Relaxed structures from a DFT study of interstitial F at the Ga core of the 30° Shockley partial in GaSb (F-43m)

They can include metastable forms and reference structures, such as a clean host or a free molecule. Learned potentials proposed many of the starting structures, and made any amorphous part.

The defect in the perfect supercell (FGa288Sb288, net moment 1 μB), relaxed in r2SCAN:
577
Lattice="22.5373 -21.2484 0 22.5373 21.2484 0 0 0 17.3492" pbc="T T T"
Sb 22.537 -18.592 0.001
Ga 25.041 -17.708 0.001
Sb 25.04 -15.052 0.002
Sb 17.53 -15.048 0.001
Ga 20.034 -14.165 0.001
Ga 27.543 -14.167 0.002
Sb 12.522 -11.508 0
Sb 20.033 -11.509 0.001
Sb 27.538 -11.512 0.005
Ga 15.026 -10.623 0
Ga 22.537 -10.626 0.001
Ga 30.04 -10.624 0.008
Sb 15.027 -7.968 0
Sb 22.533 -7.971 0.001
Sb 29.981 -7.967 0.036
Ga 10.021 -7.081 -0.001
Ga 17.53 -7.083 0.001
Ga 25.035 -7.082 0.003
Sb 10.018 -4.426 0
Sb 17.529 -4.428 0.001
Sb 25.037 -4.427 0.004
Sb 32.531 -4.41 0.029
Sb 40.07 -4.417 0.012
Ga 5.011 -3.54 -0.001
Ga 12.522 -3.541 0
Ga 20.034 -3.545 0.001
Ga 27.54 -3.54 0.008
Sb 5.01 -0.884 0
Sb 12.522 -0.886 0
Sb 20.035 -0.89 0
Sb 27.544 -0.884 0.004
Sb 42.571 -0.883 0.001
Sb 35.034 -0.819 0.036
Ga 0.001 0.001 0
Ga 7.514 0.001 0
Ga 15.026 -0.001 0
Ga 22.538 -0.002 0.001
Ga 30.046 0.006 0.008
Ga 37.559 0.01 0.008
Sb 7.513 2.656 0.001
Sb 15.027 2.654 -0.001
Sb 30.048 2.661 0.003
Sb 37.562 2.665 0.004
Ga 10.017 3.541 0.001
Ga 25.043 3.541 0
Ga 32.551 3.549 0.002
Ga 40.067 3.545 0.002
Sb 10.015 6.197 0.001
Sb 32.554 6.203 0
Ga 12.521 7.076 0.001
Ga 27.547 7.084 -0.001
Ga 35.059 7.085 0.001
Sb 12.514 9.733 0.012
Ga 30.052 10.627 -0.001
Sb 25.045 16.823 -0.002
Ga 20.04 17.71 0
Ga 32.456 -7.068 0.078
Ga 35.012 -3.452 0.078
Ga 36.305 -7.078 2.141
Ga 21.285 -17.707 2.17
Sb 21.284 -15.052 2.17
Sb 28.797 -15.051 2.17
Ga 16.278 -14.163 2.17
Ga 23.787 -14.167 2.171
Sb 16.277 -11.508 2.17
Sb 23.785 -11.512 2.172
Sb 31.297 -11.508 2.174
Ga 11.271 -10.622 2.168
Ga 18.781 -10.624 2.17
Ga 26.287 -10.626 2.174
Ga 33.799 -10.619 2.178
Sb 11.274 -7.967 2.167
Sb 18.78 -7.969 2.17
Sb 26.262 -7.97 2.185
Sb 33.794 -7.962 2.187
Ga 13.777 -7.082 2.168
Ga 21.284 -7.086 2.171
Ga 28.752 -7.076 2.201
Sb 6.263 -4.425 2.168
Sb 13.774 -4.427 2.169
Sb 21.285 -4.432 2.17
Sb 28.782 -4.421 2.184
Sb 36.301 -4.417 2.187
Ga 8.767 -3.54 2.168
Ga 16.278 -3.543 2.169
Ga 23.787 -3.542 2.173
Ga 31.282 -3.527 2.192
Ga 38.807 -3.535 2.178
Sb 1.253 -0.885 2.169
Sb 8.766 -0.884 2.169
Sb 16.278 -0.887 2.168
Sb 23.79 -0.887 2.17
Sb 31.291 -0.872 2.183
Sb 38.812 -0.88 2.174
Ga 3.757 0.001 2.169
Ga 11.27 0 2.169
Ga 18.784 -0.007 2.168
Ga 26.293 0.001 2.172
Ga 33.784 0.043 2.201
Ga 41.318 0.001 2.17
Sb 18.786 2.648 2.165
Sb 3.757 2.656 2.17
Sb 11.27 2.656 2.169
Sb 26.295 2.656 2.169
Sb 33.796 2.688 2.184
Sb 41.318 2.657 2.17
Ga 6.261 3.542 2.17
Ga 13.775 3.539 2.168
Ga 21.288 3.538 2.166
Ga 28.798 3.544 2.172
Ga 36.309 3.549 2.174
Sb 13.775 6.195 2.169
Sb 21.291 6.194 2.163
Sb 28.8 6.199 2.168
Sb 36.31 6.203 2.171
Ga 8.764 7.083 2.17
Ga 16.281 7.078 2.155
Ga 23.794 7.081 2.165
Ga 31.303 7.087 2.169
Sb 16.28 9.736 2.155
Sb 23.796 9.737 2.163
Sb 31.304 9.742 2.167
Ga 18.785 10.622 2.157
Ga 26.299 10.625 2.165
Sb 18.786 13.279 2.155
Sb 26.304 13.28 2.165
Ga 21.292 14.165 2.155
Ga 28.806 14.168 2.167
Sb 21.289 16.822 2.168
Ga 23.793 17.708 2.167
Sb 22.537 -18.593 4.338
Ga 25.041 -17.707 4.338
Sb 17.528 -15.051 4.339
Sb 25.041 -15.052 4.339
Ga 20.032 -14.166 4.339
Ga 27.545 -14.165 4.339
Sb 12.522 -11.507 4.338
Sb 20.031 -11.511 4.339
Sb 27.542 -11.51 4.341
Ga 15.026 -10.623 4.338
Ga 22.534 -10.626 4.341
Ga 30.045 -10.622 4.343
Sb 15.026 -7.968 4.338
Sb 22.525 -7.971 4.345
Sb 30.038 -7.966 4.345
Ga 10.025 -7.081 4.335
Ga 17.529 -7.083 4.339
Sb 10.019 -4.425 4.337
Sb 17.529 -4.428 4.338
Sb 25.034 -4.426 4.346
Sb 32.547 -4.422 4.35
Sb 40.066 -4.426 4.339
Ga 5.012 -3.54 4.336
Ga 12.523 -3.541 4.338
Ga 20.034 -3.549 4.338
Sb 5.01 -0.884 4.337
Sb 12.523 -0.885 4.337
Sb 20.037 -0.896 4.333
Sb 27.54 -0.881 4.346
Sb 35.052 -0.874 4.345
Sb 42.571 -0.885 4.338
Ga 0.001 0 4.338
Ga 7.514 0.001 4.337
Ga 15.027 -0.002 4.337
Ga 22.538 -0.003 4.338
Ga 37.559 0.004 4.343
Sb 7.514 2.657 4.338
Sb 15.027 2.654 4.336
Sb 22.541 2.653 4.335
Sb 30.047 2.663 4.345
Sb 37.561 2.66 4.341
Ga 10.018 3.542 4.338
Ga 17.532 3.535 4.33
Ga 25.044 3.54 4.337
Ga 40.066 3.542 4.339
Sb 10.018 6.198 4.338
Sb 17.534 6.191 4.323
Sb 25.047 6.195 4.332
Sb 32.551 6.211 4.344
Ga 12.522 7.083 4.337
Ga 20.037 7.08 4.329
Ga 27.549 7.084 4.336
Ga 35.058 7.087 4.34
Sb 12.521 9.74 4.339
Sb 20.038 9.737 4.327
Sb 27.551 9.739 4.333
Ga 15.027 10.621 4.323
Ga 22.542 10.623 4.329
Ga 30.054 10.627 4.336
Sb 15.029 13.278 4.282
Sb 22.546 13.279 4.322
Sb 30.061 13.282 4.332
Ga 17.534 14.166 4.323
Ga 25.049 14.167 4.329
Sb 25.045 16.822 4.335
Ga 20.034 17.707 4.337
Ga 25.023 -7.082 4.353
Ga 32.541 -7.078 4.356
Ga 27.536 -3.536 4.352
Ga 35.05 -3.53 4.355
Ga 30.042 0.008 4.351
Ga 32.546 3.56 4.353
Ga 36.302 -7.076 6.414
Ga 21.285 -17.707 6.507
Sb 21.285 -15.051 6.507
Sb 28.799 -15.05 6.507
Ga 16.277 -14.165 6.508
Ga 23.789 -14.166 6.507
Sb 16.276 -11.51 6.507
Sb 23.788 -11.511 6.509
Sb 31.302 -11.508 6.509
Ga 11.27 -10.622 6.507
Ga 18.78 -10.625 6.508
Ga 26.291 -10.624 6.51
Sb 11.271 -7.966 6.506
Sb 18.776 -7.969 6.51
Sb 26.289 -7.968 6.513
Sb 33.801 -7.965 6.513
Ga 13.774 -7.082 6.507
Ga 21.278 -7.084 6.513
Ga 28.794 -7.081 6.517
Sb 6.264 -4.424 6.505
Sb 13.773 -4.427 6.506
Sb 21.283 -4.43 6.51
Sb 28.795 -4.425 6.515
Sb 36.306 -4.422 6.513
Ga 8.767 -3.539 6.505
Ga 16.277 -3.543 6.507
Ga 23.785 -3.541 6.513
Ga 31.299 -3.539 6.52
Ga 38.812 -3.542 6.508
Sb 1.254 -0.885 6.506
Sb 8.767 -0.884 6.506
Sb 16.278 -0.888 6.506
Sb 23.787 -0.886 6.51
Sb 31.3 -0.883 6.515
Sb 38.813 -0.886 6.509
Ga 3.757 0.001 6.506
Ga 11.27 0.001 6.506
Ga 18.785 -0.014 6.499
Ga 26.289 0.003 6.513
Ga 33.803 0.004 6.517
Ga 41.318 0 6.507
Sb 18.79 2.638 6.491
Sb 3.757 2.657 6.506
Sb 11.271 2.656 6.506
Sb 26.292 2.658 6.509
Sb 33.804 2.66 6.512
Sb 41.318 2.656 6.507
Ga 6.261 3.542 6.506
Ga 13.775 3.54 6.504
Ga 21.288 3.538 6.502
Ga 28.795 3.546 6.512
Ga 36.309 3.544 6.51
Sb 13.776 6.196 6.504
Sb 21.292 6.194 6.496
Sb 28.798 6.201 6.508
Sb 36.31 6.199 6.508
Ga 8.766 7.084 6.507
Ga 16.283 7.073 6.49
Ga 23.795 7.081 6.499
Ga 31.3 7.092 6.512
Sb 16.284 9.729 6.489
Sb 23.796 9.736 6.496
Sb 31.303 9.745 6.508
Ga 11.27 10.628 6.508
Ga 18.786 10.622 6.495
Ga 26.299 10.625 6.5
Sb 18.794 13.278 6.489
Sb 26.314 13.28 6.49
Ga 21.297 14.165 6.49
Ga 28.813 14.169 6.498
Sb 21.289 16.821 6.504
Ga 23.793 17.707 6.504
Sb 15.03 13.277 8.539
Sb 17.549 6.158 8.639
Sb 22.582 13.277 8.638
Sb 22.538 -18.592 8.675
Ga 25.042 -17.706 8.675
Sb 17.529 -15.051 8.676
Sb 25.042 -15.051 8.676
Ga 20.033 -14.166 8.676
Ga 27.546 -14.165 8.676
Sb 12.521 -11.508 8.676
Sb 20.033 -11.51 8.676
Sb 27.546 -11.509 8.677
Ga 15.025 -10.624 8.676
Ga 22.536 -10.625 8.677
Ga 30.05 -10.623 8.678
Sb 15.024 -7.968 8.676
Sb 22.535 -7.97 8.678
Sb 30.051 -7.967 8.681
Ga 10.019 -7.081 8.674
Ga 17.526 -7.083 8.678
Ga 25.038 -7.083 8.68
Ga 32.559 -7.085 8.697
Sb 10.018 -4.426 8.675
Sb 17.528 -4.428 8.676
Sb 25.04 -4.427 8.68
Sb 32.556 -4.428 8.687
Sb 40.071 -4.433 8.671
Ga 5.011 -3.538 8.674
Ga 12.521 -3.542 8.675
Ga 20.032 -3.544 8.678
Ga 27.543 -3.54 8.682
Ga 35.062 -3.544 8.696
Sb 5.011 -0.883 8.674
Sb 12.521 -0.886 8.675
Sb 20.033 -0.889 8.675
Sb 27.544 -0.884 8.68
Sb 35.058 -0.886 8.681
Sb 42.572 -0.887 8.675
Ga 0.001 0 8.675
Ga 7.514 0.002 8.674
Ga 15.025 -0.002 8.674
Ga 22.535 0 8.677
Ga 30.048 0.003 8.682
Ga 37.562 0 8.678
Sb 7.514 2.658 8.675
Sb 15.026 2.653 8.674
Sb 22.538 2.655 8.673
Sb 30.049 2.658 8.679
Sb 37.562 2.656 8.677
Ga 10.018 3.542 8.675
Ga 17.539 3.511 8.657
Ga 25.04 3.543 8.676
Ga 32.552 3.546 8.679
Ga 40.066 3.541 8.676
Sb 10.019 6.198 8.675
Sb 25.042 6.199 8.672
Sb 32.553 6.201 8.677
Ga 12.525 7.081 8.675
Ga 20.04 7.078 8.663
Ga 27.545 7.086 8.675
Ga 35.058 7.085 8.677
Sb 12.529 9.738 8.671
Sb 20.04 9.735 8.663
Sb 27.548 9.741 8.672
Ga 15.037 10.62 8.656
Ga 22.545 10.621 8.663
Ga 30.05 10.63 8.675
Sb 30.053 13.284 8.673
Ga 17.538 14.157 8.657
Ga 25.074 14.168 8.656
Sb 25.045 16.824 8.673
Ga 20.037 17.706 8.674
Ga 36.314 -7.085 10.689
Ga 21.285 -17.707 10.844
Sb 21.286 -15.051 10.844
Sb 28.8 -15.049 10.844
Ga 16.277 -14.165 10.844
Ga 23.79 -14.166 10.844
Sb 16.277 -11.51 10.844
Sb 23.79 -11.51 10.845
Sb 31.305 -11.508 10.846
Ga 11.269 -10.622 10.844
Ga 18.781 -10.625 10.845
Ga 26.293 -10.624 10.846
Sb 11.27 -7.967 10.843
Sb 18.78 -7.969 10.845
Sb 26.291 -7.968 10.847
Ga 13.773 -7.082 10.844
Ga 21.283 -7.084 10.845
Ga 28.795 -7.082 10.848
Sb 6.262 -4.425 10.842
Sb 13.773 -4.427 10.844
Sb 21.285 -4.429 10.845
Ga 8.765 -3.541 10.843
Ga 16.276 -3.542 10.844
Ga 23.788 -3.541 10.847
Ga 38.816 -3.545 10.837
Sb 1.256 -0.881 10.843
Sb 8.764 -0.886 10.843
Sb 16.277 -0.887 10.843
Sb 23.789 -0.886 10.845
Sb 31.301 -0.884 10.85
Sb 38.815 -0.888 10.845
Ga 3.759 0.004 10.843
Ga 11.268 -0.002 10.843
Ga 18.782 -0.004 10.843
Ga 26.292 0.001 10.847
Ga 33.805 0.004 10.848
Ga 41.319 0 10.843
Sb 18.783 2.65 10.84
Sb 3.758 2.659 10.844
Sb 11.267 2.652 10.843
Sb 26.293 2.657 10.844
Sb 33.805 2.659 10.847
Sb 41.319 2.655 10.844
Ga 6.262 3.543 10.844
Ga 13.77 3.538 10.844
Ga 21.286 3.54 10.841
Ga 28.797 3.544 10.846
Ga 36.31 3.542 10.845
Sb 13.776 6.192 10.842
Sb 21.287 6.195 10.837
Sb 28.798 6.2 10.843
Sb 36.31 6.198 10.845
Ga 16.299 7.024 10.799
Ga 8.767 7.084 10.844
Ga 23.79 7.084 10.84
Ga 31.301 7.087 10.844
Sb 16.299 9.668 10.801
Sb 23.793 9.739 10.836
Sb 31.302 9.742 10.842
Ga 11.273 10.626 10.837
Ga 18.784 10.623 10.828
Ga 26.296 10.626 10.84
Sb 18.857 13.285 10.801
Sb 26.301 13.282 10.839
Ga 21.349 14.166 10.798
Ga 28.802 14.168 10.842
Sb 21.292 16.822 10.842
Ga 23.792 17.713 10.843
Sb 33.819 -7.969 10.863
Sb 28.796 -4.426 10.85
Sb 36.316 -4.437 10.863
Ga 31.3 -3.54 10.851
Sb 15.487 12.955 12.263
Sb 22.539 -18.59 13.012
Ga 25.043 -17.705 13.012
Sb 17.529 -15.051 13.013
Sb 25.043 -15.05 13.013
Ga 20.033 -14.166 13.012
Ga 27.547 -14.164 13.013
Sb 12.521 -11.508 13.012
Sb 20.033 -11.511 13.013
Sb 27.546 -11.508 13.014
Ga 15.025 -10.624 13.012
Ga 22.537 -10.625 13.013
Ga 30.05 -10.621 13.013
Sb 15.025 -7.968 13.012
Sb 22.534 -7.97 13.013
Sb 30.05 -7.966 13.015
Ga 10.019 -7.081 13.012
Ga 17.528 -7.083 13.013
Ga 25.037 -7.083 13.014
Ga 32.555 -7.073 13.031
Sb 10.018 -4.426 13.012
Sb 17.529 -4.428 13.013
Sb 25.04 -4.427 13.015
Sb 32.546 -4.421 13.028
Sb 40.058 -4.411 13.021
Ga 5.01 -3.54 13.011
Ga 12.521 -3.541 13.012
Ga 20.033 -3.544 13.013
Ga 27.543 -3.54 13.017
Ga 35.05 -3.545 13.03
Sb 5.009 -0.884 13.012
Sb 12.521 -0.886 13.012
Sb 20.034 -0.89 13.012
Sb 27.544 -0.884 13.015
Sb 35.056 -0.886 13.014
Sb 42.574 -0.883 13.012
Ga 0.003 0.003 13.012
Ga 7.513 0 13.012
Ga 15.025 -0.001 13.012
Ga 22.537 -0.001 13.013
Ga 30.048 0.003 13.017
Ga 37.56 0 13.013
Sb 7.512 2.655 13.012
Sb 15.026 2.654 13.011
Sb 22.538 2.655 13.01
Sb 30.049 2.659 13.014
Sb 37.562 2.656 13.014
Ga 10.016 3.539 13.012
Ga 17.533 3.533 13.011
Ga 25.041 3.542 13.012
Ga 32.552 3.547 13.013
Ga 40.066 3.541 13.012
Sb 10.016 6.195 13.012
Sb 17.533 6.185 12.999
Sb 25.043 6.198 13.008
Sb 32.553 6.202 13.012
Ga 12.519 7.084 13.013
Ga 20.034 7.078 13.005
Ga 27.546 7.085 13.011
Ga 35.058 7.085 13.012
Sb 12.504 9.743 13.021
Sb 20.04 9.735 12.997
Sb 27.548 9.741 13.009
Ga 15.04 10.492 12.996
Ga 22.543 10.626 13.005
Ga 30.051 10.627 13.011
Sb 22.55 13.282 12.998
Sb 30.054 13.283 13.01
Ga 17.66 14.196 12.996
Ga 25.051 14.166 13.01
Sb 25.044 16.823 13.01
Ga 20.032 17.71 13.013
F 36.576 -7.268 13.773
Ga 21.286 -17.706 15.181
Sb 21.285 -15.05 15.181
Sb 28.796 -15.052 15.182
Ga 16.277 -14.165 15.181
Ga 23.79 -14.166 15.181
Sb 16.277 -11.509 15.181
Sb 23.789 -11.511 15.182
Sb 31.294 -11.51 15.186
Ga 11.27 -10.623 15.18
Ga 18.781 -10.625 15.181
Ga 26.292 -10.624 15.183
Ga 33.797 -10.624 15.204
Sb 11.271 -7.967 15.18
Sb 18.78 -7.969 15.181
Sb 26.287 -7.968 15.183
Ga 13.774 -7.082 15.181
Ga 21.283 -7.085 15.182
Ga 28.789 -7.08 15.183
Sb 6.263 -4.425 15.18
Sb 13.774 -4.427 15.181
Sb 21.285 -4.429 15.182
Sb 28.792 -4.425 15.189
Ga 8.766 -3.54 15.181
Ga 16.277 -3.542 15.181
Ga 23.788 -3.542 15.183
Ga 31.293 -3.535 15.197
Ga 38.811 -3.533 15.203
Sb 1.254 -0.884 15.181
Sb 8.766 -0.885 15.181
Sb 16.278 -0.887 15.181
Sb 23.789 -0.886 15.182
Sb 31.298 -0.88 15.188
Sb 38.813 -0.877 15.186
Ga 3.757 0.001 15.181
Ga 11.27 0 15.181
Ga 18.783 -0.006 15.181
Ga 26.293 0.001 15.183
Ga 33.801 0.008 15.182
Ga 41.32 0.004 15.181
Sb 18.785 2.648 15.178
Sb 3.756 2.656 15.181
Sb 11.27 2.655 15.181
Sb 26.294 2.657 15.18
Sb 33.803 2.663 15.182
Sb 41.319 2.659 15.182
Ga 6.26 3.541 15.181
Ga 13.774 3.539 15.179
Ga 21.287 3.539 15.178
Ga 28.797 3.544 15.182
Ga 36.309 3.544 15.182
Sb 13.775 6.196 15.18
Sb 21.288 6.195 15.174
Sb 28.799 6.2 15.179
Sb 36.31 6.199 15.181
Ga 8.762 7.081 15.181
Ga 16.285 7.064 15.175
Ga 23.791 7.083 15.176
Ga 31.302 7.087 15.18
Sb 16.293 9.718 15.188
Sb 23.794 9.739 15.174
Sb 31.303 9.742 15.179
Ga 18.794 10.616 15.168
Ga 26.297 10.626 15.177
Sb 18.807 13.273 15.189
Sb 26.303 13.281 15.177
Ga 21.306 14.166 15.175
Ga 28.804 14.168 15.179
Sb 21.288 16.822 15.179
Ga 23.792 17.708 15.179
Sb 33.665 -7.97 15.271
Sb 36.265 -4.293 15.271
Ga 36.039 -6.891 15.503
Sb 22.54 2.654 17.347
Ga 17.534 3.53 17.347
Sb 17.537 6.184 17.343
Sb 25.044 6.197 17.345
Ga 20.038 7.078 17.344
Sb 20.04 9.735 17.341
Sb 27.549 9.74 17.346
Ga 15.015 10.612 17.339
Ga 22.544 10.623 17.343
Sb 15.036 13.273 17.34
Sb 22.553 13.278 17.343
Sb 30.055 13.282 17.347
Ga 17.537 14.18 17.339
Ga 25.054 14.167 17.347
